First-principles data

Formula; System; Method; Remark; Result
~10 Å melt-quenched TiN barrier between hcp Ru(0001) contacts; min. energy over 3 small samples, stack read from bottom to top, orientation relationship: close-packed rows parallel; DFT-r2SCAN; a learned potential made the glass; "σ_Bader(Ru, bottom) -4.5 e/nm²; net Bader charge per unit area of the TiN 6.2 e/nm²; Q_Bader/A of the upper Ru -1.8 e/nm²"
the hcp Ru(0001) / Ta-terminated CuAl2-type Ta2Si(110) junction; listed from the bottom up, matched at 13:4 surface cells, strained by up to 1.8%, each crystal's close-packed rows turned from the last one's by 15°; DFT-r2SCAN; "an idealized interface; a lower structure may exist"; "σ_Bader(Ru, bottom) -6.7 e/nm²; net Bader charge per area σ_Bader of the upper Ta2Si 6.7 e/nm²"